First-principles data

| Formula | System | Functional | Remark | Result |
|---|---|---|---|---|
| Br-passivated 2×1 Si(100) surface with each dimer atom capped by a single Br | one impact of a neutral 50 eV Ar atom, incident along the normal, aimed at a point 0.1 Å from the highest atom, which is Br, on a line that passes 0.10 Å from Br 2.1 Å above the top and 0.70 Å from Si at the top, slab at 0 K, depths below the host's highest atom, negative above it | r²SCAN molecular dynamics | one trajectory, not a mean | rise in potential energy 43.5 fs into the simulation 5.44 eV; rise in potential energy 83.9 fs into the simulation 18.52 eV; rise in potential energy 588.8 fs into the simulation 18.44 eV |
| initially bare W(110), then modified (added F: 4.7 per nm²) | recoil ejection of F from the surface, kick along the outward normal to the F atom, which has 2 F-W bonds to the surface and is outermost, 0.85 nm² cell at 0 K, one trajectory after a recoil of 5.708 eV | r²SCAN molecular dynamics | may be off, as the trajectory didn't conserve energy well | rise in potential energy 7.31 fs into the simulation 1.07 eV; rise in potential energy 15.82 fs into the simulation 2.55 eV; rise in potential energy 24.42 fs into the simulation 3.50 eV; rise in potential energy 37.1 fs into the simulation 4.24 eV; rise in potential energy 52.54 fs into the simulation 4.51 eV; rise in potential energy 67.38 fs into the simulation 4.61 eV |
| clean Pt(111) surface | one impact of a neutral 14.3 eV Xe atom, incident at 45° from the normal, on a line that passes 1.59 Å from Pt at the top and 1.69 Å from Pt at the top, slab at 0 K, depths below the host's highest atom, negative above it | r²SCAN molecular dynamics | one trajectory, not a mean | rise in potential energy 1.3 fs into the simulation -0.07 eV; rise in potential energy 16.5 fs into the simulation -0.11 eV; rise in potential energy 30.6 fs into the simulation -0.10 eV; rise in potential energy 44.8 fs into the simulation 0.06 eV; rise in potential energy 59.1 fs into the simulation 0.63 eV; rise in potential energy 74 fs into the simulation 2.72 eV |